Calculated properties

formula; symmetry; theory; direction-averaged hole mass m_h (harmonic mean) [m_0]
Cs2KInBr4; I4/mmm, #139; r2SCAN-L; 0.667
Na2CdSTe; P3m1, #156; MS-PBEl; 0.332